Calculations on W2Se3Te [C2/m] with PBE+D3(BJ) yield a lattice parameter along the a axis of 26.75 Å, a unit cell dimension b of 3.336 Å, a cell parameter along the c axis of 5.762 Å, a calculated density of 9.655 g/cm^3, an average nearest-neighbor distance ⟨dNN⟩ of 2.566 Å and a lattice parameter β (conventional cell) of 101.5 degrees.
Calculations on the (110) face of CuInAl [Fmmm, no. 69] (6.6 Å thick film) with DFT-PBEsol yield an average nearest-neighbor distance ⟨dNN⟩ of 2.570 Å, a slab thickness d between the centres of the outermost atoms of 6.000 Å and a shortest interatomic contact of 2.502 Å.
Calculations on HfTiNbN₃ [Imm2, no. 44] with DFT (r2SCAN) yield a formation energy per atom of -1.7 eV per atom.
Calculations on a neutral Sb vacancy in a sheet of SnBiSbS4 (28-atom cell) with LAK (remark: doubtful) yield a work function φ of 5.8 eV.
With DFT (LDA), we obtain for C15b MgCu₄Sn a N(E) within ~0.4 eV of EF of 0.185 states/eV per atom.
Calculations on AlB2-type CaGa₂ with DFT-PBE yield a lattice parameter along the a axis of 4.340 Å, a cell parameter along the c axis of 4.312 Å, a calculated density of 4.239 g/cm^3, an average nearest-neighbor distance ⟨dNN⟩ of 2.772 Å and a shortest interatomic contact of 2.505 Å. In experiments on it, a = 4.32, c = 4.32 Å (C32).
With PET-OMat-S (machine-learned potential), we obtain for the (110) face of zinc-blende aluminium antimonide (10.9 Å thick film) a surface formation energy of 0.5 J m-2.
With DFT-PBE, we obtain for the point defect Pb_Sc (site 1 of 2) in ordered Sc₀.₆In₀.₄N [C2/m, no. 12] (1 out of 9) a largest local magnetic moment (spin contribution) of 0.252 μ_B.
With rev-vdW-DF2, we obtain for a two-dimensional crystal of iron diiodide [P3̄m1, no. 164] (1-layer-thick film) (remark: not the ground state) a formation energy per atom of -0.3 eV per atom.
Calculations on tetragonal barium tin tetrafluoride with PBE0@PBE yield a calculated direct gap Eg,dir of 5.236 eV.
Calculations on the (110) face of Zr₂CN [P4/mmm, no. 123] (4.7 Å thick film) with DFT-PBE yield a work function φ of 2.6 eV.
With DFT-PBEsol, we obtain for YSc3In2P2N4 [C2/m] a formation energy per atom of -0.9 eV per atom.